* otherwise clean (110)-oriented InSb surface, reaction H2(g) + Cl* → H* + HCl(g) (exchange with a surface group; the molecule's H atom bonds to the surface group's Cl atom, and the rest of the molecule stays on the surface) at a surface In atom, a neighbouring Sb bears H, 1.80 nm² cell: r2SCAN+rVV10 Bader atomic charge Q(Cl) of the reacting atom in the transition-state structure -0.34 e